Calculated properties

| compound | case | theory | remark | diagonal component of the surface stress tensor along the 10.12 Å cell edge (tension positive) [N/m] | tension-positive surface stress at right angles to the cell's 10.12 Å side [N/m] | shear surface stress along the 10.12 Å cell edge (absolute value) [N/m] |
|---|---|---|---|---|---|---|
| a free-standing (010) film of 6 cation layers cut from polar orthorhombic (Pca21) Hf0.5Zr0.5O2 | polar axis c, Hf and Zr in alternate planes, 2×1 cell, bare | r2SCAN+rVV10 | not checked against measurements | -1.42 | 0.64 | 3.08 |